Simulation summary

HSE06 predicts that CdScPuO6 in P-31c has a theoretical minimum direct energy gap of 2.86 eV.